DFT results

Task: estimate the ωB97M-V/SMD//B3LYP-D4 result for the first transition state in the aqueous cleavage of the Si-O bond of SiF-O at a bridgehead of the cage Si(OSiH2O)3SiH (a cluster model of SiO2) by H3PO4 (3 further explicit waters, etchant at 1 mol/L, associative path; at this point: Si-O forms).
Answer: Si-O Wiberg bond order (bond to the leaving group) 0.69, intrinsic atomic orbital charge on the central Si 1.94 e, intrinsic atomic orbital charge on the leaving O -1.00 e and Si-O Wiberg bond order (forming bond) 0.26

Task: estimate the ωB97M-V/SMD//B3LYP-D4 result for the intermediate in the aqueous cleavage of the Si-O bond of Si(CH3)2-O in the ring Si(CH3)2O(SiH2O)3 (a cluster model of a low-k organosilicate) by HF (3 further explicit waters, etchant at 1 mol/L, associative path; at this point: adduct).
Answer: Si-O Wiberg bond order (bond to the leaving group) 0.61, intrinsic atomic orbital charge on the central Si 1.67 e, intrinsic atomic orbital charge on the leaving O -0.97 e and Si-F Wiberg bond order (new bond) 0.37